Calculations on cubic scandium lead carbide (Sc3PbC) (space group Pm-3m) (+0.75% (001) biaxial strain) with optB88-vdW yield a DOS within ~0.2 eV of E_F of 0.539 states/eV per atom. With DFT (r2SCAN), we obtain for half-Heusler ErNiSb (space group F-43m) (-2.25% (001) biaxial strain) (remark: doubtful) a DOS within ~0.2 eV of E_F of 0.278 states/eV per atom and an electron spin polarization in an energy window around E_F of -81.33 %. With DFT (PBEsol), we obtain for hcp Fe (space group P63/mmc) a DOS within ~0.2 eV of E_F of 1.179 states/eV per atom, a ⟨v_F⟩ of 3.787 10⁵ m/s and a total energy with respect to the body-centered cubic phase of 75.66 meV/atom. Calculations on RuNiCu (space group I4mm) (+1.5% uniaxial strain along [100]) with DFT (PBE) yield a DOS within ~0.2 eV of E_F of 1.300 states/eV per atom, a ⟨v_F⟩ of 2.714 10⁵ m/s, a ΔE vs. the undeformed cell of 1.617 meV/atom and a tension-positive uniaxial stress of 2.544 GPa.